First-principles data

With AFQMC, we obtain for SiSeH2 [Cm] a cohesive energy per atom of 2.983 eV per atom.